Computed values

Q: What does HSE06 give for KMgZnBO3Br2 (R3)?
A: The formation energy per atom is -2.15 eV per atom.

Q: What does PBEsol give for ZrO2 (P42/nmc) (remark: doubtful)?
A: The formation energy per atom is -3.50 eV per atom.
When ZrO2 (monoclinic, P21/c) is measured, the formation enthalpy is -1100 kJ/mol (298 K).

Task: estimate the r2SCAN result for Cs2NaInBr4 (P2/m).
Answer: formation energy per atom -1.69 eV per atom

Task: estimate the BEEF-vdW result for SbO2 (C2/m).
Answer: formation energy per atom -0.96 eV per atom
As measured, Sb2O4 (phase not stated) has a formation enthalpy of -213 kcal/mol (298 K).

Task: estimate the HSE06 result for TiWCN (Pmn21) (remark: doubtful: it includes the strain energy of another functional's geometry).
Answer: formation energy per atom -0.65 eV per atom

Q: What does rev-vdW-DF2 give for CaZr2Ir2 (I4/mmm)?
A: The formation energy per atom is -0.70 eV per atom.

Task: estimate the r²SCAN+SOC result for Ag2HgSiS2Te2 (Fmm2).
Answer: formation energy per atom -0.26 eV per atom

Q: What does TM give for K2CdO2 (I4/mmm)?
A: The formation energy per atom is -1.13 eV per atom.